Computed values

DD-r2SCANH with spin-orbit coupling run on Lu2TeO6 (space group P2_1/c, no. 14) finished: energy by which the lowest direct gap exceeds the band gap with the DD-r2SCANH functional = 0.00 eV